InSiO3 (#162), (10-10) facet | DFT-r2SCAN | surface energy σ: 0.96 J/m2
Nb2C (#164) | DFT-r2SCAN | mass per unit volume: 7.75 g/cm³ | energy relative to competing phases: 11 meV atom⁻¹ | cohesive energy per atom: 7.39 eV per atom | total density of states (TDOS) at EF: 0.28 per eV per atom; vs experiment: density 7.85 g/cm³ (Mo2C type, x-ray); Nb2C (hexagonal, P63/mmc): cohesive energy 8.1 eV per atom (atomization energy from thermochemical data at 298 K)
half-Heusler MgPtSb (#216) | r²SCAN+rVV10 | G: 40 GPa | Young's modulus (Y): 108 GPa
Heusler Ru2TiSi, (1 1 0) facet | DFT-r2SCAN | electron work function: 4.36 eV
Bi5Ta3O15 (#30) | r²SCAN+rVV10 | calculated band-gap energy: 1.85 eV
MgSb2O6 (#136), (1 1 0) facet | r²SCAN+rVV10 | semi-local DFT electron affinity (EA): 6.23 eV | ionization potential (semilocal DFT): 8.39 eV
Ti2Be2Ga (#127), (1 1 1) facet | DFT-r2SCAN | electron work function: 4.21 eV
Zr3InS (Cmcm) | DFT-r2SCAN | E_form: -0.96 eV per atom
V2Pd5Pt5 (#12) | r²SCAN+rVV10 | G: 89 GPa | Young's modulus (Y): 237 GPa
CuBe2GaSe4 (#121) | r²SCAN+rVV10 | mass per unit volume: 5.05 g/cm³ | energy relative to competing phases: 25 meV atom⁻¹ | cohesive energy per atom: 3.94 eV per atom
AuScW2O8 (P2/c) | an optimally tuned hybrid with spin-orbit coupling | calculated band-gap energy: 2.10 eV
RuRh5 (#65) | DFT-r2SCAN | E_form: 0.01 eV per atom
Y2BiO2 (#139) | r²SCAN+rVV10 | elongation of the equilibrium morphology: 1 | ECS flatness: 1.053 | Wulff area fraction of the main facet family: 38 % | weighted surface energy γ̄ (Wulff shape): 1.04 J/m2 | 5 nm particle formation energy: -2.821 eV per atom | ECS sphericity: 0.92
NaLaSn (#194) | DFT-r2SCAN | mass per unit volume: 5.07 g/cm³ | energy relative to competing phases: -43 meV atom⁻¹ | cohesive energy per atom: 3.43 eV per atom | total density of states (TDOS) at EF: 0.09 per eV per atom
beta-GeS2 (P21/c), Fe on Ge's site | the study of a defect (r²SCAN+rVV10, against HSE06's band edges) | defect formation energy for a midgap Fermi level, minimized over the allowed atomic chemical potentials: 1.31 eV
BiGeTe3 (P-31m) | HSE06 with spin-orbit coupling | calculated band-gap energy: 0.08 eV